DFT results

Within r2SCAN+rVV10, the clean (2×2) adatom-reconstructed Si(111) surface, with rest atoms, after uptake of 1.3 H atoms/nm² (surface area of 1.53 nm² per cell) (remark: from a provisional projection) is found to have a pre-modification mean ICOHP of the Si-Si back bonds that survive, at surface Si that becomes bonded to 1 added H of -5.51 eV and an avg. ICOHP (Si–Si back bonds, intact), after modification, surface Si bound to 1 added H of -5.65 eV.
the initially clean, siloxane-terminated α-quartz SiO₂(0001) surface after adsorption of 4.9 HF molecules per nm² (surface area of 1.44 nm² per cell) was studied in r2SCAN+rVV10 (remark: a rebuilt layer, which a real surface needn't reach; from a provisional projection), where its mean O–Si back-bond ICOHP on the unmodified surface (bonds that stay intact, surface O later lifted and bonded to 1 added H) equals -9.01 eV and its mean ICOHP of unbroken O–Si backbonds after surface modification (lifted surface O bound to 1 added H) equals -9.54 eV.